Al$_{2}$ZnNb in I-4m2 | r2SCAN | formation energy from the elements -0.3 eV per atom